Computed values

RPBE predicts that diffusion of the pair of substitutional Ta and a vacancy on Si sites along the coincidence interface of tetragonal MoSi2(110) with Ti-terminated TiN(111) (4:9 lattice match, 0.1° rotation, strains of 0.9% and 0.6% in TiN) (remark: the same calculation in r2SCAN missed its lab check; an idealized interface; may be too low, as the bulk's cell is small) has a migration barrier in the easiest direction minus the bulk's, plus the segregation energy of -0.39 eV.